DFT results

PBEsol predicts that NbC (P-6m2) has a lowest zone-center optical phonon frequency (negative if imaginary) of 505.3 cm-1.

PBE gives O<sub>4</sub>ScTa (I4<sub>1</sub>/a) ([110], [001] shear strain component = +3.38%) (remark: doubtful) a m<sub>e</sub>* of 2.15 m0.

PBE gives Cd<sub>2</sub>MgS<sub>2</sub>Se (P3m1) a G<sub>Hill</sub> of 17.06 GPa, a polycrystalline Young's modulus (Hill) of 46.01 GPa, a c<sub>11</sub> of 78.74 GPa, a c<sub>12</sub> of 38.99 GPa and a c<sub>13</sub> of 33.98 GPa.

PBEsol+D3(BJ) predicts that a sheet of InGaS2 (on the lattice of InGaSe2) has a calculated direct band gap of 1.488 eV.